crystal & symmetry & system & method & work function [eV] \\
\hline
hafnium iron germanide (HfFe$_4$Ge$_6$) & I$\bar{4}$2m & (001) surface plane, film thickness 4.3 Å & PBEsol+SOC & 4.41 \\
MgScS2 & R-3m & (11-20) surface, 7.2 Å film & PBEsol & 3.14 \\
Mg3HfNi4 & P4/mmm & (110) surface, 8.7 Å film & GAM & 3.78 \\
CaNi$_2$Ga intermetallic & P6$_3$/mmc & (11$\bar{2}$0) surface plane, film thickness 10.2 Å & LDA & 3.68 \\